First-principles data

harmonic transition-state theory on optB88-vdW//rev-vdW-DF2 predicts that the reaction CCH2OH* → CCHOH* + H* on Ru(0001) (remark: the same calculation in rev-vdW-DF2 missed its lab check on barriers) has a log10 of the rate constant of the forward reaction in s⁻¹ at 200 °C of 11.9, a log10 of the rate constant of the forward reaction in s⁻¹ at 300 °C of 12.1, a log10 of the rate constant of the forward reaction in s⁻¹ at 400 °C of 12.3 and a lg(k_rev/s⁻¹) at 300 °C, site-normalised, unit coverages of 7.6.
harmonic transition-state theory on r2SCAN+rVV10//rev-vdW-DF2 predicts that the surface reaction CCHCHCH(O)CC_ads → CCHCHCHO_ads + C2_ads over Mo(321) (remark: the same calculation in rev-vdW-DF2 missed its lab check on barriers; the barrier may be too low, as DFT didn't follow the whole path) has a log10 of the rate constant of the forward reaction in s⁻¹ at 200 °C of 9.1, a log10 of the rate constant of the forward reaction in s⁻¹ at 300 °C of 9.9, a log10 of the rate constant of the forward reaction in s⁻¹ at 400 °C of 10.5 and a lg(k_rev/s⁻¹) at 300 °C, site-normalised, unit coverages of 2.0.